First-principles data

Crystal & Symmetry & Case & Theory & Remark & Surface energy [J/m²] & experimental value \\
\hline
Heusler VMn2Al & Fm-3m & (110) surface, 6.1 Å film & DFT-r2SCAN & doubtful: it includes the strain energy of another functional's geometry & 2.00 & - \\
CdZnTe2 & P3m1 & (11-20) surface, 11.0 Å film & PET-OMAD-S (machine-learned potential) & - & 0.22 & - \\
rock-salt ZrN & Fm-3m & (001) surface, 13.7 Å film & DFT-PBEsol & - & 1.59 & - \\
Ti$_{3}$MoN$_{2}$ (010) & Imm2, orthorhombic & 4.1 Å film & DFT-r2SCAN & - & 1.93 & - \\
SrMgSeTe (11$\bar{2}$0) & R3m, rhombohedral & 8.7 Å film & AM05 & - & 0.51 & - \\
ordered Ba$_{0.5}$Sr$_{0.5}$HfO$_{3}$ (100) & I$\bar{4}$2m, tetragonal & 8.7 Å film & DFT-PBE & doubtful: it includes the strain energy of another functional's geometry & 1.20 & - \\
CdSnAs$_{2}$ (11$\bar{2}$0) & R$\bar{3}$m, rhombohedral & 6.0 Å film & DFT-PBEsol & - & 0.72 & - \\
MgScAlO4 & R3m & (11-20) surface, 6.5 Å film & DFT-PBEsol & - & 1.29 & - \\
InBP$_{2}$ (11$\bar{2}$0) & R3m, rhombohedral & 5.5 Å film & WC & - & 0.27 & - \\
MgCd2Te3 & Imm2 & (010) surface, 20.6 Å film & PBE+D3 & doubtful: it includes the strain energy of another functional's geometry & 0.35 & - \\
TiMo2S4 & C2/m & (010) surface, 6.3 Å film & PET-OMAD-S (machine-learned potential) & - & 1.10 & - \\
rhombohedral Bi & R-3m & (10-11) surface, 15.1 Å film & DFT-PBE & - & 0.30 & Bi (phase not stated): mean surface energy = 0.5 J/m² (513 K) \\
PtNiGeSi (100) & Pmn2$_{1}$, orthorhombic & 3.5 Å film & SevenNet-0 (machine-learned potential) & - & 1.03 & - \\
ordered Ge$_{0.5}$Sn$_{0.5}$C (11$\bar{2}$0) & R3m, rhombohedral & 3.4 Å film & PET-OMat-S (machine-learned potential) & - & 0.69 & - \\
W & Im-3m & (111) surface, 4.6 Å film & AM05 & doubtful: it includes the strain energy of another functional's geometry & 3.82 & W (Im-3m): mean surface energy = 2.8 J/m² (solid-vapor surface) \\
In$_{3}$PAs$_{2}$ (11$\bar{2}$0) & P3m1, trigonal & 4.2 Å film & SevenNet-l3i5 (machine-learned potential) & - & 0.40 & - \\